PBEsol ΔSCF on r²SCAN+rVV10 geometries predicts that a surface Zr atom (bonded to 6 O, and to O of the adsorbate; 1.0 Å below the adsorbate-free surface's top heavy atom; one of 2 alike) beside intact adsorbed acetylacetone (enol) on clean (1̄11)-oriented monoclinic ZrO₂ surface (coverage = 0.75/nm2) (remark: its lab check passed, but had no case like this; at best metastable, as a reacted form is lower; less sure for a transition metal in a compound) has a Zr 3d5/2 core-level shift with respect to the substrate line of 0.03 eV.